harmonic transition-state theory on RPBE//rev-vdW-DF2 run on reaction CCHCHCHCC* + O* → CCHCCHCC* + OH* on the Ru(10-15) surface (remark: the barrier may be too low, as DFT didn't follow the whole path; the barrier may be far too high, as the path may not begin at the reactant's lowest pose) finished: log10 of the forward rate constant in s⁻¹ (200 °C, per site at unit coverages) = -12.8, log10 of the forward rate constant in s⁻¹ (300 °C, per site at unit coverages) = -8.2, log10 of the forward rate constant in s⁻¹ (400 °C, per site at unit coverages) = -4.9, log10 of the backward rate constant in s⁻¹ (300 °C, per site at unit coverages) = -0.5
harmonic transition-state theory on rev-vdW-DF2 run on the reaction MoO2Br2* + H* → MoO2Br* + HBr* on Mo(110) (remark: this method missed its lab check on barriers; only an estimate, as no saddle converged) finished: log10 of the forward rate constant in s⁻¹ (200 °C, per site at unit coverages) = -11.1, log10 of the forward rate constant in s⁻¹ (300 °C, per site at unit coverages) = -6.6, log10 of the forward rate constant in s⁻¹ (400 °C, per site at unit coverages) = -3.4